Simulation summary

| Formula | Space group | System | Functional | Remark | Surface energy [J m⁻²] |
|---|---|---|---|---|---|
| Sn2InPd3 (100) surface | Cmcm | thickness t = 12.2 Å | DFT-r2SCAN | - | 1.09 |
| NiPo (nickel polonide) | P6_3/mmc | (10-10)-oriented surface, thickness t = 3.6 Å | DFT-PBEsol | - | 0.64 |
| Zn2BeMgTe4 (11-20) surface | P3m1 | thickness t = 8.5 Å | DFT-HSE06 | - | 0.22 |
| V2Ti3N4 (001) surface | C2/m | thickness t = 12.4 Å | DFT-PBEsol | - | 2.66 |
| Ge3SiC4 | Cm | (010) surface, 9.8 Å film | DFT-PBEsol | - | 0.93 |
| HfAu5Zn4 | P4/mmm | (110) surface, 6.6 Å film | DFT-PBEsol | - | 1.15 |
| RhFrF6 (11-20) surface | R-3 | thickness t = 8.0 Å | DFT-PBEsol | - | 0.07 |
| Pb5SnS4Se2 | P-3m1 | (10-10) surface, 3.6 Å film | DFT-HSE06 | doubtful: it includes the strain energy of another functional's geometry | 0.43 |
| NbTi2Ge2 (100) surface | P4/mbm | thickness t = 6.8 Å | BEEF-vdW | - | 2.26 |
| LiTlSe2 | I-42d | (110) surface, 6.3 Å film | DFT-HSE06 | - | 0.33 |
| Co2Fe6N (101) surface | I4/mmm | thickness t = 8.2 Å | MACE-MPA-0 (machine-learned potential) | - | 2.46 |
| TaCu5 | P4/mmm | (110) surface, 7.7 Å film | EAM (force field) | - | 1.67 |